First-principles data

* amorphous InGaZnO$_4$, Zn atom (bonded to 4 O; 3.99 Å from the defect) at an O vacancy (charge +2; the missing O was bonded to 1 Ga and 2 Zn; nearest metals Zn at 2.0 Å, Zn at 2.0 Å, Ga at 2.6 Å, Ga at 2.9 Å and In at 3.7 Å): r²SCAN (remark: not checked against measurements; a learned potential made the glass; includes a lasting rearrangement of the glass; without the cell's charged background, about 0.2 eV higher per unit of positive charge; with the core hole its sign may differ) Zn 1s binding energy shift without final-state effects, relative to the Zn average in the defect-free film -0.47 eV, initial-state Zn 1s core-level shift (CLS) from the same atom's binding energy in the pristine structure -0.05 eV
* an isolated pair of neutral Ne and Hg atoms, lowest electronic state found, classical scattering by the repulsive part of the potential, by centre-of-mass energy: scalar-relativistic PBE0 (remark: not checked against measurements) cross section for momentum transfer at an energy of 100 eV 3.71 Å², cross section for momentum transfer at an energy of 300 eV 2.20 Å², cross section for momentum transfer at an energy of 1000 eV 1.13 Å², cross section for momentum transfer at an energy of 3000 eV 0.557 Å²
* nitrogen outdiffusion at the tantalum (110) surface, 1.6 N atoms/nm², from its most stable site 2.15 to 4.3 Å deep to that up to 2.15 Å deep: RPBE on rescaled rev-vdW-DF2 geometries overall barrier height excluding zero-point energy 1.86 eV
* the gas-phase reaction BHF2 → BF + HF: transition-state theory on CCSD(T)//PBE0-D3(BJ) with Lindemann falloff (remark: the same calculation in ωB97M-V missed its lab check on main-group rates) log₁₀ of the unimolecular rate constant k$_{uni}$ (s⁻¹) at 300 °C in 100 Pa of N$_2$ -27.0
* Mg/Si co-substituted wurtzite GaN with cation-site fractions of 8.33% Mg and 8.33% Si, stress-free, one quasi-random Ga40Mg4Si4N48 cell, uniform polarization reversal through the layered hexagonal structure: HSE06 on r²SCAN+rVV10 geometries computed bandgap energy (at the transition state) 2.80 eV
* [AlMe2(OiPr)]2 adsorbed on bare Cu(111), coverage 0.67 per nm², intact: r²SCAN+rVV10 (remark: this method missed its lab check) adsorption energy (negative if bound) -1.18 eV
* iron monoaluminide (Pm$\bar{3}$m), [001](100) slip: r²SCAN slip vector magnitude 2.844 Å
* chlorine–cesium neutral-atom pair in isolation, lowest electronic state found, spin-unrestricted: scalar-relativistic MP2 (remark: unlike r2SCAN's) net number of unpaired electrons at 1.3 Å 0.00
* Bi (R-3m), cleavage on the (01-12) plane, A7 structure, cut between atomic planes 3.07 Å apart: r²SCAN areal density of broken bonds 9.0 per nm², longitudinal stiffness coefficient C$_{nnnn}$ along the plane normal n 63 GPa
* non-crystalline Ga-Zn oxide of metal composition Ga:Zn = 2:1, Ga atom (neighbours O at 1.83, 1.87, 1.89 and 1.96 Å; nearest metal Zn at 2.76 Å; 1.63 Å from the defect) at an O vacancy (charge +1; the missing O was bonded to 3 Ga; nearest metals Ga at 1.6 Å, Ga at 1.8 Å, Ga at 1.9 Å, Ga at 3.3 Å and Zn at 3.5 Å): LAK on r²SCAN geometries (remark: a learned potential made the glass; it may ionize in a larger cell; this form is never the stable one in HSE06) local s spin magnetization inside the PAW sphere 0.023 electrons, α minus β p-electron population in the atom's PAW sphere 0.023 electrons, d spin density integrated over the atom's PAW sphere 0.008 electrons
* cubic boron monoarsenide, Ni$_{\mathrm{B}}$ center: r²SCAN with HSE06 band edges (remark: this method missed its lab check on levels) zero-phonon line energy E$_{ZPL}$ for capture of an electron by the defect with charge 0 0.95 eV, E$_{rel}$ (e⁻ capture at q = 0) 0.11 eV, average phonon energy ⟨ħω⟩ for electron trapping at a defect of charge 0 69 meV, lower bound on the Huang–Rhys factor S for electron capture in charge state 0 1.6, classical energy barrier to non-radiative electron capture by the defect in charge state 0 1.60 eV, FWHM at 300 K of the luminescence from electron capture by a centre of charge 0 0.22 eV
* Ge(100)-(2×1), with one H on each dimer atom, reaction SnCl4 → SnCl3* + Cl*, 1.28 nm² cell: HSE06-D3(BJ)//r²SCAN+rVV10 (remark: not checked against measurements) ΔE, separated reactants → adsorbed products -1.04 eV
* elementary step C$_2$H$_2$* → 2CH* on the Co(0001) surface: RPBE//rev-vdW-DF2 activation energy from the adsorbed reactant 1.28 eV, apparent activation energy relative to the gas-phase reactant -0.80 eV
* CoCl$_2$⁺ → Cl⁺ + CoCl in the gas phase: ωB97M-V//ωB97X-D3(BJ) (remark: not checked against measurements) dissociation energy at 0 K 6.32 eV
* amorphous indium gallium zinc oxide with an atomic ratio of In:Ga:Zn = 1:3:6, Ga atom (bonded to 5 O; 3.94 Å from the defect) at interstitial H (charge -1; as a hydroxyl; nearest metals Zn at 2.4 Å, Zn at 2.4 Å, Zn at 2.6 Å, Zn at 2.7 Å and In at 2.7 Å): r²SCAN (remark: such values missed their lab check; a learned potential made the glass; it may ionize in a larger cell; metals trap two of the electrons, and in HSE06 such forms are almost never as stable as charge +1; the sign means little, as η is near 1) NQCC C_Q for Ga-71 -13.0 MHz, η$_Q$ 0.92
* Cu$_2$O(100) with 5.6 bridging OH/nm² (model of native copper oxide), reaction Ru(tmm)(CO)3 → Ru(tmm)(CO)2* + CO (Ru(tmm)(CO)3 = tricarbonyl(trimethylenemethane)ruthenium) at a full inhibitor layer of aniline (bound by aniline + OH* → C6H6N* + H2O; 4.2 per nm²), 1.43 nm² cell, gas at 10 Pa: transition-state theory on rev-vdW-DF2//r²SCAN+rVV10 (remark: not checked against measurements; from a constrained structure, not a true saddle; the final products' energy is unknown; with estimated vibrations) log10(net TOF / s⁻¹) at 150 °C, without competing reactions -48.8, log10(net TOF / s⁻¹) at 250 °C, without competing reactions -39.7, log10(net TOF / s⁻¹) at 350 °C, without competing reactions -33.5
* β-trisilicon tetranitride, Se$_{\mathrm{N}}$ center, 2c (on the threefold axis) N site, charge +1: PBEsol (remark: its small supercell probably lowers the symmetry) on-site force constant of Se along the softest direction 5.7 eV/Å², middle eigenvalue of the on-site force-constant matrix of Se 28.5 eV/Å², largest eigenvalue of the on-site force-constant matrix of Se 28.5 eV/Å²
* Σ19 (331)[1-10] symmetric tilt grain boundary in rock-salt MgO: HSE06 (remark: not checked against measurements) grain boundary energy per unit area 2.236 J/m²
* monoclinic HfO$_2$, space group P21/c, doped with calcium (3.12% of cation sites) and containing 1.56% compensating oxygen vacancies, clamped to the polar phase's (001) plane at -3% biaxial strain, in its own lowest orientation, one quasi-random Hf31CaO63 cell: LDA (remark: not checked against measurements) energy relative to the polar o-phase (Pca2_1) film -29.8 meV per formula unit
* alpha-aluminum(III) oxide (R$\bar{3}$c), N$_{\mathrm{i}}$ center, charge 0, spin 1/2, about C1 symmetry, nucleus: O with 4 Al at 1.86 to 1.99 Å, 2.52 Å from the atom with the most spin: HSE06 net p-electron spin within the atom's projector augmented-wave sphere 0.007 electrons
* gaseous ClOF⁻, doublet, anion of: fluorooxochlorine: ωB97X-D3(BJ) R_Cl–O 1.605 Å, R_Cl–F 2.141 Å, angle between the Cl–F and Cl–O bonds 180 degrees
* gas-phase reaction LaMe3 + H2O → LaMe2(OH) + CH4: ωB97M-V//PBE0-D3(BJ) (remark: not checked against measurements) enthalpy of reaction at 298 K -201.5 kJ/mol, reaction free energy at 298 K and 1 bar -200 kJ/mol, reaction free energy at 500 K and 1 bar -199 kJ/mol, reaction free energy at 700 K and 1 bar -198 kJ/mol
* amorphous indium gallium zinc oxide with an atomic ratio of In:Ga:Zn = 5:1:6, In atom (bonded to 4 O; to 5 O without the defect; 3.34 Å from the defect) at an O vacancy (charge 0; the missing O was bonded to 3 In; nearest metals In at 1.3 Å, In at 2.2 Å, In at 3.0 Å, Zn at 3.3 Å and In at 3.3 Å): LAK on r²SCAN geometries (remark: such values missed their lab check, which had only other elements; a learned potential made the glass; includes a lasting rearrangement of the glass) C_Q(¹¹⁵In) 217 MHz
* gas-phase addition MoO2(acac)2 + H2 → MoH(O)(acac)2(OH), acac: acetylacetonate: transition-state theory with Eckart tunneling on PW6B95-D3(BJ)//ωB97X-D3(BJ) (remark: not checked against measurements; may be far slower at low pressure) base-10 logarithm of the limiting high-pressure rate constant k$_∞$ in cm³ molecule⁻¹ s⁻¹ at 100 °C -41.6, base-10 logarithm of the limiting high-pressure rate constant k$_∞$ in cm³ molecule⁻¹ s⁻¹ at 200 °C -35.7, base-10 logarithm of the limiting high-pressure rate constant k$_∞$ in cm³ molecule⁻¹ s⁻¹ at 300 °C -31.7, base-10 logarithm of the limiting high-pressure rate constant k$_∞$ in cm³ molecule⁻¹ s⁻¹ at 400 °C -28.9